At the PET-OMat-S (machine-learned potential) level, germanium-site antimony (Sb_Ge) in WGeSi (I4mm, no. 107) (1-in-9 replacement) shows a substitutional energy of 1.46 eV. At the DFT (PBE) level, InScO3 (11-20) (R3c, no. 161) (thickness t = 5.5 Å) shows a conduction band minimum below the vacuum level of 4.52 eV. In the lab, NaCl (rock salt, Fm-3m) shows an electron affinity of 0.5 eV (single crystal, from lowering of Na work function at Na colloids in NaCl, photoconductivity versus photoemission threshold). At the DFT-LDA level, B1 common salt (001) (thickness t = 8.4 Å) shows a conduction band minimum below the vacuum level of 1.33 eV. At the PET-OMat-S (machine-learned potential) level, actinium-site hafnium (Hf_Ac) in Ac3In (P6_3/mmc, no. 194) (1-in-18 replacement) shows a substitutional energy of 1.24 eV. According to revPBE, ordered ScIn0.5Ga0.5Al2O6 (P1, no. 1) (remark: doubtful: it includes the strain energy of another functional's geometry) has a mixing enthalpy with respect to Cm ScGaAl2O6 and Cm ScInAl2O6 of 1.339 meV per atom. According to revTPSS, the (0001) surface of hexagonal Na3Sb (P63/mmc) (14.2 Å film) (remark: doubtful: it includes the strain energy of another functional's geometry) has an E_surf of 0.27 J m-2. According to DFT (PBE), a neutral interstitial hydrogen atom (H_i) in ditantalum silicide (Ta2Si) (I4/mcm, no. 140) (periodic cell with 24 atoms) has a density of electronic states g(E) within roughly 0.4 eV on either side of the Fermi level of 0.550 states/eV per atom. At the PBEsol+D3(BJ) level, ordered LiMgAs0.25P0.75 (P-43m, no. 215) shows an electron band mass of 0.30 mₑ. At the DFT (PBEsol) level, a neutral native germanium interstitial (Ge_i) in PbSi2Ge3 (P3m1, no. 156) (periodic cell with 24 atoms) shows a density of electronic states g(E) within roughly 0.4 eV on either side of the Fermi level of 0.221 states/eV per atom. According to DFT (PBE), MgCd2Zn3S3Se3 (P31m) (remark: doubtful) has a static dielectric constant ε_0 of 10.1. According to DFT (PBEsol), PtNiSi2 (010) (Pmc2_1, no. 26) (thickness t = 17.3 Å) has a density of electronic states g(E) within roughly 0.2 eV on either side of the Fermi level of 0.426 states/eV per atom. At the DFT (PBEsol) level, the (11-20) surface plane of cadmium silicon diarsenide (CdSiAs2) (R3m, no. 160) (thickness t = 6.1 Å) shows an E_surf of 0.35 J m-2.